{"formula": "orthorhombic TiZrO2S2", "sg": "Cmmm", "xc": "MACE-MPA-0 (machine-learned potential)", "E_form [eV/atom]": -2.11}